* cleavage of Si(CH₃)(OC(CF₃)(CHC(CF₃)(O))) adsorbed on Ru(0001) into surface-bound SiOC(CF₃)(CHC(CF₃)(O)) and CH₃ fragments: RPBE//rev-vdW-DF2 activation energy from the adsorbed reactant 1.18 eV
* the reaction MoH(CO)3* → Mo(CO)3* + H* on Mo(110): RPBE//rev-vdW-DF2 activation energy from the adsorbed reactant 0.28 eV
* scission of surface-bound CCHCHCHCCHC into surface-bound CHCCHCHCHC and a carbon adatom on Ir(111): optB88-vdW//rev-vdW-DF2 (remark: the same calculation in rev-vdW-DF2 missed its lab check) activation energy from the adsorbed reactant 1.57 eV
* CCCC* + C2* formation from open-chain C6* on the Rh(111) slab, chain-C6: a chain of bare carbon atoms: r²SCAN+rVV10//rev-vdW-DF2 (remark: the same calculation in rev-vdW-DF2 missed its lab check; the slab's lower magnetic state isn't used) activation energy from the adsorbed reactant 1.66 eV
* loss of the Cl ligand (Al(acac)Cl* → Al(acac)* + Cl*) over Al/Co-terminated CoAl(110), acac: acetylacetonate: optB88-vdW//rev-vdW-DF2 (remark: the same calculation in rev-vdW-DF2 missed its lab check; the program warned about an electronic state) activation energy from the adsorbed reactant 0.42 eV
* H loss from CH₃CH₂CH* to give CH₃CH₂C* and H* on the Si-terminated (10-11) facet of hexagonal-phase MoSi₂: rev-vdW-DF2 (remark: this method missed its lab check) activation energy from the adsorbed reactant 0.78 eV
* CH₃NC* → CH₂NC* + H* on Ru/Si-terminated RuSi(110) with the CsCl structure: r²SCAN+rVV10//rev-vdW-DF2 (remark: the same calculation in rev-vdW-DF2 missed its lab check) activation energy from the adsorbed reactant 1.35 eV